r²SCAN run on La₃WO₆(BO₃) (P6₃, hexagonal), at 600 kelvin finished: lattice contribution to the thermal conductivity parallel to a = 0.98 W m⁻¹ K⁻¹, lattice thermal conductivity along the b axis = 0.98 W m⁻¹ K⁻¹, c-axis lattice thermal conductivity = 1.2 W m⁻¹ K⁻¹